{"compound": "GaMo4S4Se4", "space_group": "Cm", "method": "PET-OMat-S (machine-learned potential)", "remark": "without LO-TO splitting", "top zone-centre optical mode [1/cm]": 436}
{"compound": "FH2Sc", "space_group": "P4/mmm", "method": "DFT (PBEsol)", "remark": "without LO-TO splitting", "top zone-centre optical mode [1/cm]": 1480}